DFT results

At the DD-RSH-CAM with spin-orbit coupling level, TlSbO2 in C2/c shows a calculated excess of the smallest direct bandgap over the fundamental bandgap at the DD-RSH-CAM level of 1.22 eV.